SrAg4Al4 in I4/m, tetragonal by DFT (r2SCAN) → number of electrons in occupied 4d states per Ag atom 9.8, mean energy of the filled silver 4d states measured from the Fermi level -5.94 eV, number of electrons in occupied 3p states per Al atom 2.6, mean energy of the filled aluminum 3p states measured from the Fermi level -3.57 eV
LaMgZnGa2 in I-4m2, tetragonal by DFT (r2SCAN) → number of electrons in occupied 4s states per Ga atom 1.3, mean energy of the filled gallium 4s states measured from the Fermi level -6.51 eV, number of electrons in occupied 4p states per Ga atom 2.8, mean energy of the filled gallium 4p states measured from the Fermi level -2.21 eV
Au4Zn2In in R-3m, rhombohedral by DFT (r2SCAN) → number of electrons in occupied 5p states per In atom 2.7, mean energy of the filled indium 5p states measured from the Fermi level -3.92 eV
C12H14FeN4O6 in P-1 by r2SCAN+rVV10 → number of electrons in occupied 2p states per N atom 3.3, centre of gravity of the occupied N 2p states with respect to the top of the valence band -5.64 eV, number of electrons in occupied 1s states per H atom 0.5, centre of gravity of the occupied H 1s states with respect to the top of the valence band -7.18 eV
Ba3Ag2In4 in C2/m, monoclinic by DFT (r2SCAN) → number of electrons in occupied 5p states per In atom 2.6, mean energy of the filled indium 5p states measured from the Fermi level -1.59 eV
Ag4AuZn4 in I4/mmm, tetragonal by DFT (r2SCAN) → number of electrons in occupied 4d states per Ag atom 9.9, mean energy of the filled silver 4d states measured from the Fermi level -5.21 eV, number of electrons in occupied 5d states per Au atom 9.8, mean energy of the filled gold 5d states measured from the Fermi level -4.77 eV, number of electrons in occupied 3d states per Zn atom 10, mean energy of the filled zinc 3d states measured from the Fermi level -7.78 eV
Ba2Ir3SbO12 in C2, monoclinic by DFT (r2SCAN) → number of electrons in occupied 5p states per Ba atom 5.9, centre of gravity of the occupied Ba 5p states with respect to the top of the valence band -12.34 eV, number of electrons in occupied 5d states per Ir atom 6.3, centre of gravity of the occupied Ir 5d states with respect to the top of the valence band -4.15 eV, number of electrons in occupied 5s states per Sb atom 0.7, centre of gravity of the occupied Sb 5s states with respect to the top of the valence band -8.87 eV
quadruple perovskite CeCu3Cr4O12 by r2SCAN+U → number of electrons in occupied 3d states per Cr atom 4.1, mean energy of the filled chromium 3d states measured from the Fermi level -3.02 eV, number of electrons in occupied 2p states per O atom 4.9, mean energy of the filled oxygen 2p states measured from the Fermi level -4.23 eV